Simulation summary

Co2Ni2Ta3Zr5 in Cm, monoclinic by r²SCAN => N(E) within ~0.4 eV of E_F 0.991 states/eV per atom, formation energy referenced to the Cmme phases of Ta4CoNi and Zr4CoNi 40.32 meV atom⁻¹
IrLaNSi in P4/nmm, tetragonal, C substitutional on N, substitution level 1/8 by r²SCAN => N(E) within ~0.4 eV of E_F 0.298 states/eV per atom